First-principles data

subsurface interstitial O under the Si-terminated MnP-type RhSi(011) surface (axes b < a < c, 1.3 O atoms/nm², most stable site 2.15 to 4.3 Å deep) was studied in rev-vdW-DF2 (remark: this method missed its lab check on pure metals; a whole plane shifted sideways, so it may depend on the slab's size), where its absorption energy (O referenced to gas-phase H2O − H2, negative = exothermic) equals 2.07 eV and its E_rel with respect to O_ads equals 1.95 eV.
interstitial C in the subsurface of Co/Si-terminated CoSi2(110) (1.2 C atoms/nm², most stable site up to 2.15 Å deep) was studied in r2SCAN+rVV10 on rescaled rev-vdW-DF2 geometries (remark: the same calculation in rev-vdW-DF2 missed its lab check on pure metals), where its energy of absorption of carbon with respect to gaseous CH4 minus 2 H2 (negative when exothermic) equals 3.09 eV and its E_rel with respect to C_ads equals 0.68 eV.
subsurface fluorine occupying an interstitial position in Pt(111) (2.1 F atoms/nm², most stable site up to 2.15 Å deep) was studied in BEEF-vdW on rescaled rev-vdW-DF2 geometries (remark: the same calculation in rev-vdW-DF2 missed its lab check on pure metals; metastable, as a structure with a displaced host atom lies lower), where its absorption energy of fluorine with respect to gaseous HF minus half a molecule of H2 (negative values are exothermic) equals 4.37 eV and its E_rel with respect to F_ads equals 3.67 eV.
subsurface fluorine occupying an interstitial position in Cu(111) (2.0 F atoms/nm², most stable site 2.15 to 4.3 Å deep) was studied in RPBE on rescaled rev-vdW-DF2 geometries (remark: the same calculation in rev-vdW-DF2 missed its lab check on pure metals), where its absorption energy of fluorine with respect to gaseous HF minus half a molecule of H2 (negative values are exothermic) equals 2.95 eV and its E_rel with respect to F_ads equals 3.01 eV.
subsurface interstitial C under the stepped Mo(321) surface (1.8 C atoms/nm², most stable site up to 2.15 Å deep) was studied in RPBE on rescaled rev-vdW-DF2 geometries (remark: the same calculation in rev-vdW-DF2 missed its lab check on pure metals), where its energy of absorption of carbon with respect to gaseous CH4 minus 2 H2 (negative when exothermic) equals 2.12 eV and its E_rel with respect to C_ads equals 0.78 eV.
subsurface chlorine occupying an interstitial position in Ir(111) (1.7 Cl atoms/nm², most stable site 2.15 to 4.3 Å deep) was studied in rev-vdW-DF2 (remark: this method missed its lab check on pure metals; a whole plane shifted sideways, so it may depend on the slab's size; metastable, as a structure with a displaced host atom lies over 1 eV lower), where its absorption energy of chlorine with respect to gaseous HCl minus half a molecule of H2 (negative values are exothermic) equals 8.15 eV and its E_rel with respect to Cl_ads equals 9.08 eV.
Within RPBE on rescaled rev-vdW-DF2 geometries, interstitial F in the subsurface of Si-terminated TaSi2(10-12) (1.0 F atoms/nm², most stable site 2.15 to 4.3 Å deep) (remark: the same calculation in rev-vdW-DF2 missed its lab check on pure metals; a host atom moved far off its site) is found to have an absorption energy of fluorine with respect to gaseous HF minus half a molecule of H2 (negative values are exothermic) of 2.91 eV and an E_rel with respect to F_ads of 3.93 eV.
Within BEEF-vdW on rescaled rev-vdW-DF2 geometries, interstitial Cl in the subsurface of Al/Ir-terminated IrAl(110) (2.0 Cl atoms/nm², most stable site 2.15 to 4.3 Å deep) (remark: the same calculation in rev-vdW-DF2 missed its lab check on pure metals; a whole plane shifted sideways, so it may depend on the slab's size) is found to have an absorption energy of chlorine with respect to gaseous HCl minus half a molecule of H2 (negative values are exothermic) of 7.95 eV and an E_rel with respect to Cl_ads of 8.76 eV.
subsurface sulfur occupying an interstitial position in Al(111) (2.0 S atoms/nm², most stable site 2.15 to 4.3 Å deep) was studied in r2SCAN+rVV10 on rescaled rev-vdW-DF2 geometries (remark: the same calculation in rev-vdW-DF2 missed its lab check on pure metals; a host atom moved far off its site), where its absorption energy (S referenced to gas-phase H2S − H2, negative = exothermic) equals 1.85 eV and its E_rel with respect to S_ads equals 3.74 eV.
subsurface oxygen occupying an interstitial position in Ru(0001) (1.7 O atoms/nm², most stable site up to 2.15 Å deep) was studied in rev-vdW-DF2 (remark: this method missed its lab check on pure metals), where its absorption energy (O referenced to gas-phase H2O − H2, negative = exothermic) equals 2.94 eV and its E_rel with respect to O_ads equals 3.60 eV.
Within r2SCAN+rVV10 on rescaled rev-vdW-DF2 geometries, subsurface interstitial H under the Al-terminated RuAl(100) surface (1.4 H atoms/nm², most stable site up to 2.15 Å deep) (remark: the same calculation in rev-vdW-DF2 missed its lab check on pure metals; has an imaginary mode, so a lower structure may lie near) is found to have a dissociative absorption energy of gaseous H2 per H atom (negative for exothermic uptake) of 0.44 eV and an E_rel with respect to H_ads of 0.65 eV.
Within RPBE on rescaled rev-vdW-DF2 geometries, F absorbed interstitially just under the Si-terminated (112) surface of MoSi2 (tetragonal) (1.2 F atoms/nm², most stable site 2.15 to 4.3 Å deep) (remark: the same calculation in rev-vdW-DF2 missed its lab check on pure metals) is found to have an absorption energy of fluorine with respect to gaseous HF minus half a molecule of H2 (negative values are exothermic) of 4.76 eV and an E_rel with respect to F_ads of 6.34 eV.
interstitial O in the subsurface of Co/Si-terminated CoSi(100) (1.3 O atoms/nm², most stable site up to 2.15 Å deep) was studied in BEEF-vdW on rescaled rev-vdW-DF2 geometries (remark: the same calculation in rev-vdW-DF2 missed its lab check on pure metals; the clean slab may be magnetic), where its absorption energy (O referenced to gas-phase H2O − H2, negative = exothermic) equals 2.57 eV.
interstitial B in the subsurface of Al-terminated Al3Ta(110) (1.4 B atoms/nm², most stable site 2.15 to 5 Å deep) was studied in rev-vdW-DF2 (remark: this method missed its lab check on pure metals), where its B absorption energy E_abs referenced to gas-phase BH3 − 3/2 H2 (negative values are exothermic) equals 0.18 eV and its E_rel with respect to B_ads equals -0.40 eV.
Within r2SCAN+rVV10 on rescaled rev-vdW-DF2 geometries, subsurface hydrogen occupying an interstitial position in Rh(111) (1.8 H atoms/nm², most stable site 2.15 to 4.3 Å deep) (remark: the same calculation in rev-vdW-DF2 missed its lab check on pure metals; the slab may have a lower magnetic state) is found to have a dissociative absorption energy of gaseous H2 per H atom (negative for exothermic uptake) of 0.30 eV and an E_rel with respect to H_ads of 0.92 eV.
interstitial F in the subsurface of Si-terminated NiSi2(111) (2.0 F atoms/nm², most stable site 2.58 to 5.16 Å deep) was studied in BEEF-vdW on rescaled rev-vdW-DF2 geometries (remark: the same calculation in rev-vdW-DF2 missed its lab check on pure metals), where its absorption energy of fluorine with respect to gaseous HF minus half a molecule of H2 (negative values are exothermic) equals 2.21 eV and its E_rel with respect to F_ads equals 3.73 eV.